Calculated properties

1. InGaZnO4 (amorphous), Zn atom (bonded to 5 O at 2.02 to 2.18 Å), quenched sample no. 5, free of defects: HSE06 on r2SCAN geometries (remark: such values missed their lab check; a learned potential made the glass) quadrupole coupling C_Q of ⁶⁷Zn 20.9 MHz
2. amorphous In-Zn oxide (In:Zn = 1:5), Zn atom (bonded to 4 O at 1.92 to 2.02 Å), defect-free, quenched sample 2: r2SCAN meta-GGA (remark: such values missed their lab check; a learned potential made the glass) quadrupole coupling C_Q of ⁶⁷Zn 14.3 MHz, field-gradient asymmetry η 0.38
3. amorphous InZnO_x (In/Zn = 1/2), Zn atom (bonded to 5 O; 2.96 Å from the defect) at interstitial H (charge -1; as a hydroxyl; nearest metals Zn at 2.4 Å, In at 2.4 Å, In at 2.8 Å, Zn at 3.0 Å and In at 3.0 Å): r2SCAN meta-GGA (remark: such values missed their lab check; a learned potential made the glass; it may ionize in a larger cell; metals trap two of the electrons, and in HSE06 such forms are almost never as stable as charge +1) quadrupole coupling C_Q of ⁶⁷Zn 11.7 MHz, field-gradient asymmetry η 0.41
4. amorphous InZnO_x (In/Zn = 2/1), Zn atom (bonded to 4 O at 1.91 to 1.98 Å), quenched sample no. 2, free of defects: HSE06 on r2SCAN geometries (remark: such values missed their lab check; a learned potential made the glass) quadrupole coupling C_Q of ⁶⁷Zn 13.0 MHz
5. amorphous phase of In-Ga-Zn-O with 5:1:6 cation stoichiometry, Zn atom (bonded to 5 O at 1.94 to 2.25 Å), quenched sample no. 1, free of defects: r2SCAN with semicore states (remark: such values missed their lab check; a learned potential made the glass) quadrupole coupling C_Q of ⁶⁷Zn 13.3 MHz
6. amorphous InZnO_x (In/Zn = 1/1), Zn atom (bonded to 4 O; 3.76 Å from the defect) at an O vacancy holding one H (charge +1; as H on metal; the missing O was bonded to 2 In and 1 Zn; nearest metals In at 2.0 Å, Zn at 2.1 Å, In at 2.2 Å, In at 3.1 Å and Zn at 3.7 Å): LAK on r2SCAN geometries (remark: such values missed their lab check; a learned potential made the glass; the sign means little, as η is near 1) quadrupole coupling C_Q of ⁶⁷Zn 9.0 MHz
7. amorphous phase of In-Ga-Zn-O with 3:1:2 cation stoichiometry, Zn atom (bonded to 5 O; 3.65 Å from the defect) at an O vacancy (charge +2; the missing O was bonded to 1 In and 2 Zn; nearest metals Zn at 2.2 Å, In at 2.6 Å, Zn at 2.9 Å, Zn at 3.2 Å and In at 3.2 Å): LAK on r2SCAN geometries (remark: such values missed their lab check; a learned potential made the glass; the sign means little, as η is near 1) quadrupole coupling C_Q of ⁶⁷Zn -30.7 MHz
8. amorphous In-Ga-Zn oxide (In:Ga:Zn = 1:1:2), Zn atom (bonded to 3 O; to 4 O without the defect; 1.65 Å from the defect) at an O vacancy (charge 0; the missing O was bonded to 2 In and 2 Zn; nearest metals Zn at 1.7 Å, In at 1.8 Å, In at 2.5 Å, Zn at 2.6 Å and Zn at 3.5 Å): LAK on r2SCAN geometries (remark: such values missed their lab check; a learned potential made the glass) quadrupole coupling C_Q of ⁶⁷Zn -16.0 MHz
9. amorphous GaZnO_x (Ga/Zn = 1/2), Zn atom (bonded to 4 O; 3.00 Å from the defect) at an O vacancy holding one H (charge -1; as H on metal; the missing O was bonded to 2 Ga and 1 Zn; nearest metals Zn at 1.6 Å, Ga at 1.8 Å, Zn at 3.0 Å, Ga at 3.2 Å and Zn at 3.3 Å): LAK on r2SCAN geometries (remark: such values missed their lab check; a learned potential made the glass; metals trap two of the electrons, and in HSE06 such forms are almost never as stable as charge +1) quadrupole coupling C_Q of ⁶⁷Zn 14.9 MHz
10. amorphous InZnO_x (In/Zn = 1/3), Zn atom (bonded to 4 O at 1.85 to 2.06 Å), quenched sample no. 4, free of defects: HSE06 on r2SCAN geometries (remark: such values missed their lab check; a learned potential made the glass) quadrupole coupling C_Q of ⁶⁷Zn -33.6 MHz
11. amorphous phase of In-Ga-Zn-O with 5:1:3 cation stoichiometry, Zn atom (bonded to 5 O; 2.80 Å from the defect) at interstitial H (charge +1; as a hydroxyl; nearest metals In at 2.5 Å, In at 2.7 Å, Zn at 2.8 Å, In at 2.9 Å and In at 3.0 Å): LAK on r2SCAN geometries (remark: such values missed their lab check; a learned potential made the glass; the sign means little, as η is near 1) quadrupole coupling C_Q of ⁶⁷Zn -25.1 MHz
12. amorphous phase of In-Ga-Zn-O with 1:1:4 cation stoichiometry, Zn atom (bonded to 5 O; 3.20 Å from the defect) at an O vacancy (charge 0; the missing O was bonded to 4 Zn; nearest metals Zn at 1.5 Å, Zn at 1.8 Å, Zn at 1.9 Å, Zn at 3.2 Å and Zn at 3.3 Å): LAK on r2SCAN geometries (remark: such values missed their lab check; a learned potential made the glass) quadrupole coupling C_Q of ⁶⁷Zn -3.8 MHz
13. amorphous In-Ga-Zn oxide (In:Ga:Zn = 1:3:6), Zn atom (bonded to 4 O; 3.06 Å from the defect) at an O vacancy (charge 0; the missing O was bonded to 1 Ga and 3 Zn; nearest metals Zn at 1.5 Å, Zn at 1.6 Å, Zn at 1.9 Å, Ga at 2.6 Å and Zn at 3.1 Å): HSE06 on r2SCAN geometries (remark: such values missed their lab check; a learned potential made the glass; includes a lasting rearrangement of the glass) quadrupole coupling C_Q of ⁶⁷Zn 15.0 MHz
14. amorphous phase of In-Ga-Zn-O with 1:3:2 cation stoichiometry, Zn atom (bonded to 4 O; 3.82 Å from the defect) at an O vacancy (charge +2; the missing O was bonded to 1 In, 1 Ga and 1 Zn; nearest metals Zn at 2.4 Å, In at 2.9 Å, Ga at 3.2 Å, Ga at 3.3 Å and Ga at 3.4 Å): LAK on r2SCAN geometries (remark: such values missed their lab check; a learned potential made the glass) quadrupole coupling C_Q of ⁶⁷Zn 25.0 MHz
15. amorphous GaZnO_x (Ga/Zn = 1/5), Zn atom (bonded to 4 O; 3.02 Å from the defect) at interstitial H (charge -1; as H on metal; nearest metals Zn at 1.7 Å, Zn at 2.0 Å, Zn at 2.2 Å, Zn at 3.0 Å and Ga at 3.2 Å): r2SCAN meta-GGA (remark: such values missed their lab check; a learned potential made the glass; usually not the lowest form at this charge) quadrupole coupling C_Q of ⁶⁷Zn 22.7 MHz, field-gradient asymmetry η 0.35
16. amorphous GaZnO_x (Ga/Zn = 5/1), Zn atom (bonded to 4 O at 1.93 to 2.32 Å), quenched sample no. 1, free of defects: HSE06 on r2SCAN geometries (remark: such values missed their lab check; a learned potential made the glass) quadrupole coupling C_Q of ⁶⁷Zn 29.3 MHz
17. amorphous phase of In-Ga-Zn-O with 4:2:3 cation stoichiometry, Zn atom (bonded to 4 O; 2.53 Å from the defect) at interstitial H (charge -1; as H on metal; nearest metals Ga at 1.8 Å, In at 1.8 Å, Zn at 2.5 Å, In at 2.8 Å and Ga at 2.8 Å): LAK on r2SCAN geometries (remark: such values missed their lab check; a learned potential made the glass; usually not the lowest form at this charge) quadrupole coupling C_Q of ⁶⁷Zn -40.8 MHz
18. amorphous GaZnO_x (Ga/Zn = 1/1), Zn atom (bonded to 5 O at 1.94 to 2.19 Å), quenched sample no. 2, free of defects: r2SCAN with semicore states (remark: such values missed their lab check; a learned potential made the glass) quadrupole coupling C_Q of ⁶⁷Zn 9.3 MHz
19. amorphous GaZnO_x (Ga/Zn = 2/1), Zn atom (bonded to 4 O; 3.34 Å from the defect) at an O vacancy holding one H (charge +1; as H on metal; the missing O was bonded to 3 Ga; nearest metals Ga at 1.9 Å, Ga at 2.4 Å, Ga at 2.6 Å, Ga at 3.0 Å and Zn at 3.3 Å): r2SCAN meta-GGA (remark: such values missed their lab check; a learned potential made the glass; includes a lasting rearrangement of the glass) quadrupole coupling C_Q of ⁶⁷Zn -23.5 MHz, field-gradient asymmetry η 0.81